First-principles data

When monoclinic Bi$_{3}$CuS$_{5}$ in C2/m, No. 12 is calculated with HSE06 with spin–orbit coupling, the intrinsic carrier concentration n$_{i}$ at T = 300 K is 1.5e+16 cm^-3, the intrinsic carrier concentration n$_{i}$ at T = 600 K is 1.4e+18 cm^-3 and the intrinsic carrier concentration n$_{i}$ at T = 900 K is 8.8e+18 cm^-3.

When orthorhombic MgHg$_{2}$S$_{3}$ in Imm2, No. 44 is calculated with r2SCAN with spin–orbit coupling (remark: The undoped crystal's own electrons and holes change the coefficient by 10 μV/K or more up to 10¹⁸ per cm³ at 900 K, and the second set's often at heavier doping and lower temperature too. Those values hang on the gap, and on giving electrons and holes the same relaxation time. r2SCAN usually makes a gap too narrow. HSE06 gives these bands a gap of 1.53 eV), the intrinsic carrier concentration n$_{i}$ at T = 600 K is 2.2e+15 cm^-3 and the intrinsic carrier concentration n$_{i}$ at T = 900 K is 1e+17 cm^-3.

We ran r2SCAN with spin–orbit coupling on tetragonal AgIn$_{2}$SbTe$_{2}$ in I-4m2, No. 119 (remark: The undoped crystal's own electrons and holes change the coefficient by 10 μV/K or more up to 10¹⁹ per cm³ at 300 K, up to 10¹⁹ at 600 K and up to 10²⁰ at 900 K, and the second set's often at heavier doping and lower temperature too. Those values, of which some even have their sign reversed, hang on the gap, and on giving electrons and holes the same relaxation time. r2SCAN usually makes a gap too narrow. HSE06 gives these bands a gap of 0.28 eV) and found that its intrinsic carrier concentration n$_{i}$ at T = 300 K is 4.4e+17 cm^-3, its intrinsic carrier concentration n$_{i}$ at T = 600 K is 2.3e+18 cm^-3 and its intrinsic carrier concentration n$_{i}$ at T = 900 K is 6.8e+18 cm^-3.

When orthorhombic WCoB in Pnma, No. 62 is calculated with r2SCAN with spin–orbit coupling (remark: The undoped crystal's own electrons and holes change the coefficient by 10 μV/K or more up to 10²¹ per cm³ at 300 K, up to 10²¹ at 600 K and up to 10²¹ at 900 K, and the second set's often at heavier doping and lower temperature too. Those values, of which some even have their sign reversed, hang on the overlap, and on giving electrons and holes the same relaxation time. r2SCAN can close a real gap. HSE06 gives these bands no gap), the intrinsic carrier concentration n$_{i}$ at T = 300 K is 1.1e+21 cm^-3, the intrinsic carrier concentration n$_{i}$ at T = 600 K is 1.3e+21 cm^-3 and the intrinsic carrier concentration n$_{i}$ at T = 900 K is 1.7e+21 cm^-3.

When AuGa5Te8 in C2 is calculated with r2SCAN with spin–orbit coupling (remark: The undoped crystal's own electrons and holes change the coefficient by 10 μV/K or more up to 10¹⁸ per cm³ at 300 K, up to 10¹⁹ at 600 K and up to 10²⁰ at 900 K, and the second set's often at heavier doping and lower temperature too. Those values, of which some even have their sign reversed, hang on the gap, and on giving electrons and holes the same relaxation time. r2SCAN usually makes a gap too narrow. HSE06 gives these bands a gap of 0.44 eV), the intrinsic carrier concentration n$_{i}$ at T = 300 K is 3.9e+17 cm^-3, the intrinsic carrier concentration n$_{i}$ at T = 600 K is 5e+18 cm^-3 and the intrinsic carrier concentration n$_{i}$ at T = 900 K is 1.8e+19 cm^-3.

When tetragonal Ba$_{2}$Ca$_{2}$As$_{2}$O in I4/mmm, No. 139 is calculated with r2SCAN with spin–orbit coupling (remark: The undoped crystal's own electrons and holes change the coefficient by 10 μV/K or more up to 10¹⁸ per cm³ at 900 K, and the second set's often at heavier doping and lower temperature too. Those values hang on the gap, and on giving electrons and holes the same relaxation time. r2SCAN usually makes a gap too narrow. HSE06 gives these bands a gap of 0.97 eV), the intrinsic carrier concentration n$_{i}$ at T = 600 K is 2.3e+16 cm^-3 and the intrinsic carrier concentration n$_{i}$ at T = 900 K is 4.9e+17 cm^-3.

When tetragonal PtSe in P4$_{2}$/mmc, No. 131 is calculated with HSE06 with spin–orbit coupling, the intrinsic carrier concentration n$_{i}$ at T = 600 K is 3.3e+15 cm^-3 and the intrinsic carrier concentration n$_{i}$ at T = 900 K is 2.1e+17 cm^-3.

When tetragonal Lu$_{2}$MgGe$_{2}$ in P4/mbm, No. 127 is calculated with HSE06 with spin–orbit coupling, the intrinsic carrier concentration n$_{i}$ at T = 300 K is 1.1e+21 cm^-3, the intrinsic carrier concentration n$_{i}$ at T = 600 K is 1.1e+21 cm^-3 and the intrinsic carrier concentration n$_{i}$ at T = 900 K is 1.2e+21 cm^-3.